First-principles data

Within PET-OMat-S+D3(BJ) (machine-learned potential), zinc-blende magnesium telluride is found to have an orientation-averaged phonon thermal conductivity at 300 K of 8.656 W/m-K and a mean phonon thermal conductivity κ_ph at 300 K, excluding phonon-isotope scattering of 8.919 W/m-K. monoclinic WMoSiGe3 (Cm, No. 8) (+1% uniaxial strain parallel to [100]) was studied in optB88-vdW, where its calculated E_gap equals 0.00 eV.